First-principles data

hybrid DFT (HSE06) predicts that C replacing Si near the SiO₂/4H-SiC interfaces on both polar faces (model 3) (SiC side of interface 2 between C-face 4H-SiC(0001̄) and SiO₂, depth 1.6 Å, site with bonds to 4 C) (remark: one site in one model) has a net magnetic moment (spin only) in charge state +1 of 1 μB, a d_min of the C atom (bond to C, q = +1) of 1.554 angstrom, an IAO charge of the C atom, charge state +1 of 0.02 e and a largest Hirshfeld atomic magnetic moment, on C, in charge state +1 of 0.25 μB.
hybrid DFT (HSE06) predicts that Ge dangling bond back-bonded to three Ge atoms, plus added OH, near the HfO₂/Ge(001) interface (in the germanium layer, 0.6 Å away from interface 2 with HfO₂, bottom (001) face) (remark: one site in one model; the passivant doesn't stay bonded at the defect; the defect moves or rebonds away from this site) has a net magnetic moment (spin only) in charge state -2 of 0.00 μB.
hybrid DFT (HSE06) gives an O vacancy with added NH near the interface of SiO2 on Si(001) (model 2) (at a depth of 0.2 Å in amorphous SiO₂ from interface 1) (remark: one site in one model; the passivant doesn't stay bonded at the defect) a net magnetic moment (spin only) in charge state -1 of 1 μB and a largest Hirshfeld atomic magnetic moment, on Si, in charge state -1 of 0.51 μB.
hybrid DFT (HSE06) gives substitutional Zn on an Si site near the amorphous SiO₂/amorphous InGaZnO₄ interface (a-SiO₂ side, 1.1 Å from interface 1, site with 4 O nearest neighbors) (remark: one site in one model) a net magnetic moment (spin only) in charge state +1 of 1 μB, a closest-neighbor bond length of the Zn atom, to O, charge state +1 of 1.791 angstrom, an IAO charge of the Zn atom, charge state +1 of 1.49 e and a largest Hirshfeld atomic magnetic moment, on O, in charge state +1 of 0.62 μB.
hybrid DFT (HSE06) predicts that V_Si near the interface of SiO₂ on strain-relaxed Si₀.₇₅Ge₀.₂₅(001) (at a depth of 7.9 Å in the Si₀.₇₅Ge₀.₂₅ from interface 1, with 1 Ge + 3 Si as nearest neighbors) (remark: one site in one model) has a net magnetic moment (spin only) in charge state -2 of 0.00 μB and a shortest Si-Si distance across the vacancy in charge state -2 of 2.60 angstrom.
hybrid DFT (HSE06) gives O-site C with added H close to the a-Al₂O₃/a-InGa₃Zn₂O₈ interface (at a depth of 1.0 Å in amorphous InGa₃Zn₂O₈ from interface 1) (remark: one site in one model) a net magnetic moment (spin only) in charge state 0 of 1 μB and a largest Hirshfeld atomic magnetic moment, on C, in charge state 0 of 0.63 μB.